PBE0-D3(BJ) run on gaseous CH2CHI finished: C-H bond length = 1.08 Å, C-C distance = 1.32 Å, C-I bond length = 2.08 Å
RPBE ΔSCF on r2SCAN+rVV10 geometries run on bare Cu(111), surface Cu atom (bonded to 9 Cu, and to Cl of the adsorbate; level with the adsorbate-free surface's top heavy atom; one of 9 alike) beside reacted SbCl3 (split into Sb (on Cu) and 3 × Cl (on Cu)), coverage 1.14 per nm² (remark: its lab check passed, but had no case like this; other products may be lower) finished: BE(Cu 2p3/2) relative to the Fermi edge with single-line experimental calibration = 932.65 eV, XPS chemical shift of Cu 2p3/2 from the substrate component = -0.16 eV
HSE06 run on amorphous InGaZnO4 with one O atom replaced by N, site: O, original bonds: O–Ga 1.89 Å, O–Ga 1.89 Å, O–In 2.20 Å (remark: a learned potential made the glass; not checked against measurements, and a related check on crystals missed; a single hole may be bound too weakly; one site in one model) finished: effective U of the defect = 0.10 eV
ωB97M-V//r2SCAN+rVV10 run on amorphous TiO2 with 4.1 OH per nm², inhibitor layer of ethanol (bound by EtOH + OH* → C2H5O* + H2O), 1.46 nm² cell (remark: r2SCAN+rVV10 missed its lab check on layers' densities and losses; one patch of a glass that a learned potential made; sensitive to the site) finished: reaction energy per molecule for raising the grafting density from 0 to 0.7 nm⁻² = -0.40 eV, reaction energy per molecule for raising the grafting density from 0.7 to 1.4 nm⁻² = -0.36 eV, reaction energy per molecule for raising the grafting density from 1.4 to 2 nm⁻² = -0.22 eV, reaction energy per molecule for raising the grafting density from 2 to 2.7 nm⁻² = -0.02 eV, reaction energy per molecule for raising the grafting density from 2.7 to 3.4 nm⁻² = 0.02 eV, reaction energy per molecule for raising the grafting density from 3.4 to 4.1 nm⁻² = 0.07 eV
ωB97M-V without VV10//ωB97X-D3(BJ) run on gaseous PtMe3, name: trimethylplatinum (remark: not checked against measurements) finished: mean static electronic polarizability volume α′ = 12.7 Å3
scalar-relativistic r2SCAN run on Cr–Zn pair (neutral atoms, isolated), lowest-lying state found, rV(r)/(Z_1Z_2) in atomic units (remark: not checked against measurements) finished: Coulomb screening function at an internuclear distance of 0.25 Å = 0.188, Coulomb screening function at an internuclear distance of 0.3 Å = 0.146, Coulomb screening function at an internuclear distance of 0.35 Å = 0.116, Coulomb screening function at an internuclear distance of 0.4 Å = 0.0942, Coulomb screening function at an internuclear distance of 0.45 Å = 0.0733, Coulomb screening function at an internuclear distance of 0.5 Å = 0.0572
ωB97M-V/SMD//B3LYP-D4 with no outer waters run on [Mn(OH)2(H2O)3](aq), distorted trigonal bipyramidal, sextet finished: Wiberg index for the manganese–hydroxide bond = 0.33, smallest Mn–O(water) Wiberg bond index (WBI) = 0.12, maximum manganese–water bond order (Wiberg) = 0.13
B3LYP-D4/C-PCM with no outer waters run on [YF3(OH)(H2O)2]− in water, geometry: distorted octahedral, multiplicity: 1 finished: internuclear distance between the most positively charged H and the O bonded to it = 0.970 Å, zero-point energy = 161.2 kJ/mol, number of atoms coordinated to Y = 6